r²SCAN+rVV10 gives the band of the antisymmetric C-H stretch of CH2 bonded to C and Si (mixed with the C-H stretch of CH2 bonded to two C; one mode per cell) at the reacting site before the step O-H* + O-Si(nPr)Cl2* → (O)2Si(nPr)Cl* + HCl (earlier: Si(nPr)Cl3 binds at O-H and loses Cl as HCl) on a-SiO2 with 4.1 surface OH sites per nm² (slab model with a cell area of 1.5 nm²) (remark: one small patch, and a learned potential made the glass) an average length of the stretching bonds of 1.098 Å, a Cartesian IFC between the bonded atoms in the bond direction of 29.1 eV/Å² and a share of the assigned vibration in the band of 65 %.
r²SCAN+rVV10 predicts that the band of the C-C stretch of CH3 bonded to C (mixed with the N-C stretch of CH2 bonded to C and N; N-C stretch of CH3 bonded to N; the 2nd highest in wavenumber of 3 such; one mode per cell) at the reacting site after the step Hf(NEtMe)4 → Hf(NEtMe)3* + NEtMe* on p(2×2) asymmetric-dimer phase of bare Si(100) (slab model with a cell area of 1.2 nm²) (remark: the product may have lower forms) has an average length of the stretching bonds of 1.523 Å, a Cartesian IFC between the bonded atoms in the bond direction of 17.7 eV/Å² and a share of the assigned vibration in the band of 35 %.
rev-vdW-DF2 gives the band of the antisymmetric Hf-O stretch of O bonded to three Hf and Ru (one mode per cell) at the reacting site after the step O-H* + Ru(EtCp)(dmpd) → O-Ru(EtCp)* + Hdmpd (dmpd = 2,4-dimethylpentadienyl) on hydroxylated monoclinic HfO2(-111), with 2.3 terminal OH and 2.3 bridging OH per nm² (1.3 nm² cell) (remark: the product may have lower forms) an average length of the stretching bonds of 2.134 Å.
DFT (PBEsol) predicts that the band of the C-O stretch of O bonded to C and Rh (one mode per cell) at the reacting site after the step CoCp(CO)2 → Co(C5H5)(CO)* + CO* on adsorbate-free Rh(111) (slab model with a cell area of 1.0 nm²) (remark: the product may have lower forms) has an average length of the stretching bonds of 1.247 Å.
DFT (PBEsol) predicts that the band of the symmetric C-H stretch of CH3 bonded to C (one mode per cell) at the reacting site after the step Ge-H* + Hf(NEtMe)4 → Ge-NEtMe* + HfH(NEtMe)3 on Ge(100)-(2×1), with one H on each dimer atom (1.3 nm² cell) (remark: the product may have lower forms) has an average length of the stretching bonds of 1.103 Å.
DFT (PBEsol) gives the band of the antisymmetric C-H stretch of CH3 bonded to N (2 modes per cell) at the reacting site after the step SiMe3(NMe2) → SiMe3* + NMe2* on adsorbate-free Mo(110) (slab model with a cell area of 1.1 nm²) (remark: the product may have lower forms) an average length of the stretching bonds of 1.110 Å.
rev-vdW-DF2 gives the band of the Ru-C stretch of CH bonded to two C and Ru (mixed with the skeletal bend at CH bonded to two C and Ru; one mode per cell) at the reacting site before the step C5H5* + H* → CpH (earlier: CpH dissociates at a bond to H) on adsorbate-free Ru(0001) (slab model with a cell area of 1.0 nm²) an average length of the stretching bonds of 2.163 Å.
rev-vdW-DF2 predicts that the band of the Zr-O stretch of O bonded to two Zn and Zr (mixed with the symmetric Zn-O stretch of O bonded to two Zn and Zr; one mode per cell) at the reacting site after the step O-ZrCl3* + H2O → O-ZrCl2(OH)* + HCl (earlier: ZrCl4 binds at O-H and loses Cl as HCl) on a-InGaZnO4 with 6.9 surface OH sites per nm² (slab model with a cell area of 1.2 nm²) (remark: one small patch, and a learned potential made the glass; other bonds also changed, which the equation doesn't show; the product may have lower forms) has an average length of the stretching bonds of 1.959 Å.